DFT (PBEsol) predicts that TaNbSb2O10 [Pm, no. 6] (under biaxial strain of +2.4% in the (001) plane, other dimensions fixed) has a total energy per atom referenced to zero strain of 18.65 meV atom⁻¹ and an average in-plane stress (tensile positive) of 9.675 GPa.
r2SCAN+D3(BJ)-ATM predicts that MgHfSi2O7 [C2, no. 5] (under biaxial strain of +2.4% in the (010) plane, other dimensions fixed) has a total energy per atom referenced to zero strain of 14.54 meV atom⁻¹ and an average in-plane stress (tensile positive) of 8.037 GPa.
PET-OMat-S (machine-learned potential) gives Al3PAs2 [I-4m2, no. 119] (uniaxial [100] strain of -1.5%) a total energy per atom referenced to zero strain of 1.768 meV atom⁻¹ and a uniaxial stress (tension positive) of -1.694 GPa.
PET-OMat-S (machine-learned potential) gives PbZrO3 [Cmcm, no. 63] (ε = +2.4% along [100], all other strain components zero) a total energy per atom referenced to zero strain of 6.247 meV atom⁻¹ and a uniaxial stress (tension positive) of 5.572 GPa.
DFT (PBE) gives Sn3SiC4 [P-43m] (-2.4% biaxial strain in the (001) plane) a total energy per atom referenced to zero strain of 13.91 meV atom⁻¹ and an average in-plane stress (tensile positive) of -6.508 GPa.
AM05 predicts that Sc3Al2N5 [R-3m, no. 166] (under biaxial strain of -4.5% in the (0001) plane, other dimensions fixed) has a total energy per atom referenced to zero strain of 82.93 meV atom⁻¹ and an average in-plane stress (tensile positive) of -32.07 GPa.
DFT (PBEsol) gives AuAg3 [Pmmn, no. 59] (uniaxial [010] strain of -2.4%) (remark: doubtful) a total energy per atom referenced to zero strain of 3.883 meV atom⁻¹.
PET-MAD-S 1.6 (machine-learned potential) gives LaAlO3 [I4/mcm, no. 140] (uniaxial [001] strain of +2%) a total energy per atom referenced to zero strain of 3.129 meV atom⁻¹ and a uniaxial stress (tension positive) of 4.562 GPa.